Simulation summary

formula	space group	case	functional	remark	result	experimental value
Os3ReScHo	R3m	(02-21) face	r2SCAN	-	specific surface energy 2.56 J/m^2	-
K4F3	R-3m	-	r2SCAN	-	E_form -2.47 eV per atom	-
AlZn2Ni4Ge	I4/mmm	-	r2SCAN	-	modulus of rigidity (G) 47 GPa; Young's modulus E 129 GPa	-
SnSi2O5	P2_1/c	(010) face	r2SCAN	-	ionization potential 5.52 eV	-
In7Cu8AcO16	C2/m	-	HSE06	-	crystallographic density Dx 6.48 g/cm3; energy above the lowest-energy combination of other phases 32 meV per atom	-
AlCo3Fe7Mn	Pmm2	(001) face, slab: large	r2SCAN	-	Ead of H using r²SCAN 0.03 eV; Ead of N using r²SCAN -1.24 eV; r2SCAN adsorption energy of H relative to that of N 1.27 eV	-
Sc24NaSb6N21	P-31m	-	r2SCAN	-	crystallographic density Dx 4.69 g/cm3; crystal binding energy relative to isolated atoms 5.97 eV per atom; density of states at the Fermi level 0.125 per eV per atom	-
SnPtRh2	R-3m	(0001) face, sites: 2	the study of adsorption in the RPA (on RPBE's orbitals and structures)	-	RPA energy of atop CO relative to its most stable non-atop site 0.04 eV	-
HfBeN2	Cm	-	r2SCAN	-	crystallographic density Dx 8.36 g/cm3; crystal binding energy relative to isolated atoms 6.40 eV per atom	-
NbTe2	P6_3/mmc	-	r2SCAN+rVV10	the magnetic order is undecided	largest atom-resolved magnetic moment 0.62 μ_B; magnetisation μ0M 0.12 T; absolute spin polarisation at the Fermi level 32 %; magnetic energy difference ΔE = E_other − EFM (lowest-energy other order) 1 meV per magnetic atom	-
In2SeS2	R3m	-	evGW0 from r2SCAN	-	smallest direct gap from eigenvalue self-consistent GW0 1.64 eV	-
MoNbS	P4/nmm	-	r2SCAN+rVV10	-	bulk modulus B0 102 GPa	-
Hf4NbC4N	C2/m	-	r2SCAN	-	average volume per atom 12.1 Å³ per atom	-
Ta17NpLa6O54	P-1	-	r2SCAN	-	crystallographic density Dx 8.02 g/cm3; energy above the lowest-energy combination of other phases 7 meV per atom; crystal binding energy relative to isolated atoms 7.38 eV per atom	-
alpha-Hg3S2Cl2	I2_13	-	HSE06	-	theoretical Eg 3.16 eV	band gap = 2.56 eV (indirect)
ordered In0.5Ga0.5N	P-4m2	-	r2SCAN	-	crystallographic density Dx 6.59 g/cm3; crystal binding energy relative to isolated atoms 4.00 eV per atom	-